Simulation summary

amorphous InGaZnO_x (In/Ga/Zn molar ratio 1/1/2), Zn atom (with a share of the trapped electrons; neighbours O at 2.07, 2.12 and 2.15 Å; nearest metal Ga at 2.34 Å; 3.4 Å from the defect) at interstitial H (charge -1; as a hydroxyl; nearest metals Ga at 2.3 Å, Zn at 2.5 Å, Ga at 2.5 Å, Ga at 2.8 Å and Zn at 3.0 Å) / HSE06 ΔSCF on r2SCAN geometries (remark: not checked against measurements; a learned potential made the glass; metals trap two of the electrons, and in HSE06 such forms are almost never as stable as charge +1; includes a lasting rearrangement of the glass; without the cell's charged background, about 0.2 eV higher per unit of positive charge) / Zn 2p core-level shift (CLS) from the mean Zn binding energy in the pristine film: 0.35 eV
non-crystalline Ga-Zn oxide of metal composition Ga:Zn = 1:1, Zn atom (neighbours O at 1.92, 1.99 and 2.04 Å; nearest metal Ga at 2.54 Å; 1.7 Å from the defect) at an O vacancy with one H 2.5 Å away (charge 0; as H on metal; the missing O was bonded to 1 Ga and 2 Zn; the metals nearest to the vacant site are Ga at 1.6 Å, Zn at 1.7 Å, Zn at 2.3 Å, Ga at 3.2 Å and Ga at 3.4 Å) / DFT (r2SCAN) (remark: a learned potential made the glass; this form is never the stable one in HSE06) / s-projected atomic spin population (PAW sphere): 0.080 electrons / on-site p spin magnetisation within the PAW radius: 0.073 electrons / on-site d spin population (PAW sphere): 0.006 electrons
Zr diffusion along the Ir(111)/O-terminated α-quartz SiO<sub>2</sub>(0001) coincidence interface, coincidence-site match of 13:4 surface cells, θ = 13.9°, SiO<sub>2</sub> strain -0.4%, -0.4% / DFT (r2SCAN) (remark: this method missed its lab check; an idealized interface; metastable, as the host can rebuild around the defect; the defect probably lies lower away from the interface) / E<sub>seg</sub> relative to the most stable bulk Ir site (negative = bound): -3.80 eV
monoclinic hafnium(IV) oxide (space group P2<sub>1</sub>/c), Nb-Sn pair (Nb<sub>Hf</sub>–Sn<sub>Hf</sub>), q = 0, S = 1/2, approximately C1 symmetry / PBEsol on HSE06 geometries / total hafnium spin population: 0.07 electrons / total niobium spin population: 0.63 electrons / total oxygen spin population: 0.25 electrons / total tin spin population: 0.05 electrons
Nb<sub>2</sub>N (niobium subnitride) (space group P-31m), vacancy-mediated Os diffusion, occupying the Nb lattice site, associated with a missing Nb atom / optB86b-vdW on r2SCAN geometries (remark: not checked against measurements; activation energies built on it missed their lab check) / in-plane migration barrier, (001) plane: 3.10 eV / upper limit on the migration energy for diffusion in all three dimensions: 3.79 eV / energy of the highest solute–vacancy exchange transition state above the lowest-energy solute–vacancy pair: 2.54 eV
4H-SiC(0001) with one H adatom on each top-layer Si, reaction Si-H* + InMe3 → Si-InMe2* + CH4 (ligand exchange on a hydrogen-ended surface), simulation cell of area 0.98 nm² / HSE06-D3(BJ)//r2SCAN+rVV10 with a CCSD(T) cluster correction (remark: not checked against measurements; on the hexagonally stacked one of this polytype's two terraces) / barrier height ΔE‡ referenced to the adsorbed reactant state: 1.96 eV / TS energy relative to isolated reactants: 1.41 eV / E<sub>a</sub>,rev (from adsorbed products): 2.61 eV / overall ΔE‡ including the desorption step (greatest rise from any state to any that follows it): 1.96 eV
AlSb (F-43m) with O on 3.12% of the Sb sites (5.4×10²⁰ cm⁻³), periodic array of neutral dopants, at the undoped r2SCAN+rVV10 lattice, site symmetry 3m, no spin-orbit coupling / DFT (r2SCAN) (remark: not checked against measurements) / fraction of the conduction band edge state on oxygen: 0.3 % / conduction band edge spin splitting (minority minus majority): 0.019 eV
Pt (platinum) (space group Fm-3m), freestanding 0.68-nm-thick (111)-oriented thin film, 3 atomic layers thick, top surface covered by an ordered hydrogen overlayer at 7.5 atoms nm⁻² / DFT (PBEsol) / H height above the topmost atom of the film: 1.09 Å / shortest H(ads)–Pt interatomic distance: 1.76 Å
non-crystalline In-Ga oxide of metal composition In:Ga = 2:1, O atom (of a hydroxyl; neighbours Ga at 2.02 Å (which has 5 O), In at 2.14 Å (4 O), In at 2.48 Å (6 O); H at 0.977 Å; 0.98 Å from the defect) at interstitial H (charge -1; as a hydroxyl; nearest metals Ga at 2.5 Å, In at 2.5 Å, In at 2.9 Å, In at 2.9 Å and Ga at 2.9 Å) / HSE06 on r2SCAN geometries (remark: such values missed their lab check; a learned potential made the glass; metals trap two of the electrons, and in HSE06 such forms are almost never as stable as charge +1; includes a lasting rearrangement of the glass) / ¹⁷O quadrupolar coupling constant C_Q: -5.98 MHz / EFG tensor asymmetry: 0.55
Ta adatom at a close-packed Al(100) step / RPBE (remark: the same calculation in r2SCAN+rVV10 missed its lab check on barriers; the adatom is metastable, as it's lower once it enters or rearranges the surface; it may sink or react before it hops) / diffusion barrier for hopping along the lower step edge: 0.271 eV / downhill hopping barrier across the step, from the upper edge: 1.850 eV / interlayer diffusion barrier by the exchange (push-out) mechanism, from the upper step edge: 0.011 eV
Al-site-doped AlAs (F-43m) with 6.8×10²⁰ Cd atoms per cm³ (3.12% of that sublattice), neutral dopants arranged periodically, fixed undoped r2SCAN cell, without spin-orbit interaction / TASK on r2SCAN geometries (remark: the same calculation in HSE06 missed its lab check) / calculated shift in bandgap energy from the undoped to the doped crystal (host-like band edges): -0.098 eV
baddeleyite (zirconium(IV) oxide), Sr-F pair (Sr<sub>Zr</sub>–F<sub>i</sub>), charge -3, atom: F with 3 Zr at 2.23 to 2.80 Å, 8 O at 2.39 to 2.85 Å and 1 Sr at 2.49 Å, part of the defect / HSE06 ΔSCF on r2SCAN geometries (remark: such values missed their lab check, which had only other elements) / F 1s core-level shift with respect to F_O in the +1 charge state: -2.27 eV
the reaction CH3CH2OH* → CH3CHOH* + H* on Ru(0001) precovered with 1.9 (Cp) per nm², 1.59 nm² cell / optB88-vdW//rev-vdW-DF2 (remark: not checked against measurements) / reaction energy at infinite separation of the adsorbed species: -0.03 eV
β-Si<sub>3</sub>N<sub>4</sub>(0001) (F: 6.0 nm⁻², NH: 6.0 nm⁻²), etch step (*N)SiF3 + HF(g) + HF(g) → *NH + HF(g) + SiF4(g) (HF breaking the last Si-N back bond, with a second HF as the proton's relay; once the site has reacted with 2 HF), in-plane cell area of 1.50 nm² / RPBE//r2SCAN+rVV10 (remark: not checked against measurements) / energy change on co-adsorbing the two unreacted molecules (negative means bound): -0.31 eV / ΣE(isolated products) − ΣE(isolated reactants): -1.35 eV / reaction energy from separated reactants to adsorbed products: -1.28 eV / energy change on desorption of both gaseous product molecules: -0.07 eV
gaseous Ru(CO)2(tBu-dad), name: dicarbonyl(1,4-di-tert-butyl-1,4-diazabutadiene)ruthenium / G0W0@ωB97X-D3(BJ)//ωB97X-D3(BJ) (remark: not checked against measurements; a ground state's spin is unsure) / ionisation energy of occupied level 25, counted from the highest, degenerate levels grouped: 16.0 eV / ionisation energy of occupied level 26, counted from the highest, degenerate levels grouped: 16.8 eV / ionisation energy of occupied level 27, counted from the highest, degenerate levels grouped: 16.9 eV / ionisation energy of occupied level 28, counted from the highest, degenerate levels grouped: 18.3 eV / ionisation energy of occupied level 29, counted from the highest, degenerate levels grouped: 18.4 eV / ionisation energy of occupied level 30, counted from the highest, degenerate levels grouped: 18.6 eV
SiI<sub>2</sub>* dissociation to SiI* + I* over Si-precovered, Si-terminated TaSi<sub>2</sub>(10-12) (15.7 adatoms/nm²), A = 1.53 nm² / r2SCAN+rVV10//rev-vdW-DF2 (remark: the same calculation in rev-vdW-DF2 missed its lab check on clean surfaces' barriers; the surface itself rearranges; the layer rearranges into a lower form than its reference; the barrier may be too high, as the path starts above the reactants' lowest state; counts from the reactant's rearranged layer; the top may be too high, as its layer is in a higher form than the reactant's; the layer is metastable) / activation energy from the adsorbed reactant: 0.37 eV / reverse activation barrier from the separately adsorbed products: 0.79 eV
Ti<sub>2</sub>N (dititanium nitride) (space group P4<sub>2</sub>/mnm), P<sub>i</sub> migration, kick-out ground state P_N, highest-energy saddle point along [001], nearest neighbours of P: 6 Ti, 2 N / DFT (r2SCAN) / nearest P–Ti separation: 2.19 Å / nearest P–N separation: 2.64 Å / d(P–nearest ideal Ti site): 1.78 Å / jump length λ of the phosphorus atom: 0.72 Å
GaP (gallium monophosphide), Cd-O pair (Cd<sub>Ga</sub>–O<sub>P</sub>), charge -1, spin 1/2, about C3v symmetry, nucleus: Ga with 4 P at 2.36 to 2.37 Å, 3.99 Å from the atom with the most spin, mean of 3 alike / r2SCAN on HSE06 geometries (remark: this charge is never the stable one; probably depends on the cell's size) / Voronoi spin population of the atom: 0.007 electrons
cubic Y2O3 (space group Ia-3), Zn on Y's site, charge -2, spin 1/2, on the Y site with 6 O at a mean 2.28 Å, about C1 symmetry, nucleus: Y with 6 O at 2.29 to 2.32 Å, 3.12 Å from the atom with the most spin / DD-PBE0 on HSE06 geometries (remark: this charge is never the stable one; the isotropic part lacks core polarization) / isotropic HFCC of ⁸⁹Y: -26.3 MHz / ⁸⁹Y uniaxial hyperfine constant (A∥ − a<sub>iso</sub>)/2: -1.59 MHz
InP (indium monophosphide), Na at the In position (Na<sub>In</sub>), charge -1, spin 1/2, about C3v symmetry, nucleus: P with 3 In at 2.50 to 2.51 Å and 1 Na at 2.66 Å, 4.55 Å from the atom with the most spin, mean of 3 alike / hybrid DFT (HSE06) / Voronoi spin population of the atom: 0.017 electrons / s-projected spin magnetization within the atom's PAW sphere: 0.001 electrons / spin-up minus spin-down p occupation in the atom's PAW sphere: 0.009 electrons
ordered Ga<sub>0.5</sub>Al<sub>0.5</sub>Sb (space group P-4m2), Na interstitial (Na<sub>i</sub>), atomically ordered alloy / DD-RSH-CAM (remark: a lower state may be missing; this method missed its lab check) / upper limit of the stable charge-state range: 1 e / lowest stable charge state q: 0.00 e
wz-ZnO with a cation-site Mn concentration of 4.17%, fully relaxed, single Zn<sub>46</sub>Mn<sub>2</sub>O<sub>48</sub> SQS, single domain / DFT (r2SCAN) (remark: the same calculation in r2SCAN+rVV10 missed its lab check; the gap is narrow, which makes responses unsure) / piezoelectric strain constant d<sub>33</sub>: 12.0 pm/V / piezoelectric strain constant d<sub>31</sub>: -6.0 pm/V / piezoelectric strain constant d<sub>15</sub>: -13.4 pm/V / film piezoelectric modulus d33,f under substrate clamping, along c: 5.81 pm/V
HCOOH(ad) → CHOH(ad) + O(ad) on Cp/Rh(211) (Cp precoverage 1.7 × 10¹⁴ cm⁻²), A = 1.78 nm² / r2SCAN+rVV10//rev-vdW-DF2 (remark: not checked against measurements; the search may have missed a lower arrangement of the layer; the slab's lower magnetic state isn't used) / reaction energy at infinite separation of the adsorbed species: -0.29 eV
interstitial C near the SiO<sub>2</sub>/4H-SiC interfaces on both polar faces (model 3), 3.6 Å into the 4H-SiC from interface 2, the C face, (000-1), of 4H-SiC against SiO2, bonded to 1 C + 3 Si at charge +2, bonded to 1 C + 3 Si at charge -2, Fermi level at the VBM of 4H-SiC, against graphite / hybrid DFT (HSE06) (remark: one site in one model; includes a wider rearrangement of the stack; not converged with the cell's size; its depth differs with its charge; not checked against measurements) / E<sub>form</sub>(q = -2): 10.05 eV
zircon-type hafnium(IV) silicate, Cu at the Hf position (Cu<sub>Hf</sub>), charge +1, spin 2, about C1 symmetry, nucleus: O with 1 Si at 1.63 Å, 1 Cu at 1.97 Å and 1 Hf at 2.28 Å, 1.97 Å from the atom with the most spin / hybrid DFT (HSE06) (remark: a lower, rearranged state exists; the sign means little, as η is near 1) / ¹⁷O quadrupole coupling constant: 4.80 MHz / asymmetry parameter of the electric-field-gradient (EFG) tensor: 0.90
6-layer stack of BN in Ab Bc Ab Bc Ca Bc stacking, registry given bottom first, anions in caps / DFT (LDA) (remark: not checked against measurements) / site-averaged electrostatic potential difference φ_2 − φ_1 (layers indexed bottom to top): 157.6 mV / site-averaged electrostatic potential difference φ_3 − φ_2 (layers indexed bottom to top): -136.8 mV / site-averaged electrostatic potential difference φ_4 − φ_3 (layers indexed bottom to top): 142.6 mV / site-averaged electrostatic potential difference φ_5 − φ_4 (layers indexed bottom to top): 141.7 mV / site-averaged electrostatic potential difference φ_6 − φ_5 (layers indexed bottom to top): -157.6 mV
amorphous In-Ga-Zn oxide (In:Ga:Zn = 2:3:1), O atom (bonded to 1 In, 1 Ga and 1 Zn; 3.39 Å from the defect) at an O vacancy (charge 0; the missing O was bonded to 2 Ga and 1 Zn; nearest metals Ga at 1.5 Å, Zn at 1.8 Å, In at 2.5 Å, Ga at 3.0 Å and Zn at 3.2 Å) / DFT (r2SCAN) (remark: such values missed their lab check; a learned potential made the glass) / ¹⁷O quadrupolar coupling constant C_Q: 1.77 MHz / EFG tensor asymmetry: 0.28
theta-aluminum(III) oxide (space group C2/m), Si-vacancy pair (Si<sub>Al</sub>–Va<sub>O</sub>), charge 0, spin 1/2, on the Al site with 4 O at a mean 1.77 Å and the O site with 3 Al at a mean 1.79 Å, about C1 symmetry, nucleus: O with 3 Al at 1.76 to 1.86 Å, 3.36 Å from the atom with the most spin / hybrid DFT (HSE06) / isotropic part of the ¹⁷O hyperfine tensor: -33.6 MHz / ¹⁷O dipolar hyperfine coupling T (A∥ = a<sub>iso</sub> + 2T): -2.63 MHz / ¹⁷O quadrupole coupling constant: 4.22 MHz / asymmetry parameter of the electric-field-gradient (EFG) tensor: 0.08 / Voronoi spin population of the atom: 0.023 electrons / s-projected spin magnetization within the atom's PAW sphere: 0.004 electrons
amorphous SiOCN network in which 11% of the atoms are hydrogen (simulation cell Si<sub>40</sub>O<sub>40</sub>N<sub>18</sub>C<sub>10</sub>H<sub>14</sub>), reaction Si-O + CH3OH → Si-OCH3 + H-O of one molecule with one Si-O bond, one bond selected for low E<sub>TS</sub>, r = 1.63 Å, CN(attacked Si) = 4 O, CN(leaving O) = 2 Si, θ(Si–O–Si) = 156° / r2SCAN+rVV10 (remark: barely checked against measurements; the glass is a bond-switching model; probably about 0.2 eV too low, to judge by coupled cluster on molecules) / E<sub>TS</sub> (vs. free gas + empty glass): 0.14 eV / barrier to reaction from the molecule's energetically most favourable state beside the bond: 0.95 eV
(101) surface of α-cristobalite SiO<sub>2</sub> with 4.9 Q³ silanols/nm², band of the torsion of OH bonded to Si (one mode per cell) at the reacting site before the step Hf-O-H* + AlMe3 → Hf-O-AlMe2* + CH4 (earlier: HfCl4 binds at O-H and loses Cl as HCl, then H2O replaces the grafted group's Cl with OH, releasing HCl (three times)), simulation cell of 1.6 nm² / DFT (PBEsol) (remark: not checked against measurements) / I<sub>IR</sub> per cell (E ⊥ surface): 2.3 km/mol
SnS<sub>2</sub> (stannic sulfide) (space group P-3m1), 1T, uniaxial stress, tensile along [0001], other stress components fully relaxed / r2SCAN+rVV10 (remark: this method missed its lab check) / tensile σ<sub>ideal</sub> (first true-stress peak): 1.27 GPa / ideal strength to Young's modulus ratio: 0.049
zinc-blende boron monophosphide (space group F-43m), Nb at the B position (Nb<sub>B</sub>) / DFT (r2SCAN) (remark: the spin is unsure) / N<sub>unpaired</sub> (q = +2): 0.0 / N<sub>unpaired</sub> (q = +1): 1 / N<sub>unpaired</sub> (q = 0): 2 / on-site magnetic moment of Nb in the +1 charge state, integrated over the PAW sphere: 0.53 μ_B / on-site magnetic moment of Nb in the 0 charge state, integrated over the PAW sphere: 1.17 μ_B